formula	case	functional	remark	n-type Schottky barrier for P away from the electrode relative to P toward it [eV]
wurtzite Al0.75Sc0.25N(0001) film sandwiched between Ta-terminated TaN(111) electrodes under short-circuit conditions	8-cation-layer film, minority cations ordered in zigzag chains, NaCl-type TaN electrodes strained to the film's lattice, monodomain, sharp interfaces	LDA on r2SCAN+rVV10 geometries	the same calculation in r2SCAN+rVV10 missed its lab check; an electrode reconstructed; includes any change in the interface's bonding	-0.20